First-principles data

Compound, Case, Method, Remark, Result
amorphous InGaZnO4 (a-InGaZnO4), "O atom (bonded to 1 Ga and 3 Zn at 1.93 to 2.13 Å), no defects, quench #4", HSE06 on r2SCAN geometries, such values missed their lab check; a learned potential made the glass, nuclear quadrupole coupling constant C_Q of ¹⁷O -1.65 MHz
gas-phase reaction WOF4 + H2 → W(O)HF3 + HF, -, transition-state theory on PBE0-D3(BJ), not checked against measurements, log10 of the pseudo-first-order rate coefficient (s⁻¹) at 200 °C under 100 Pa of the co-reactant -12.9; log10 of the pseudo-first-order rate coefficient (s⁻¹) at 300 °C under 100 Pa of the co-reactant -9.9; log10 of the pseudo-first-order rate coefficient (s⁻¹) at 400 °C under 100 Pa of the co-reactant -7.8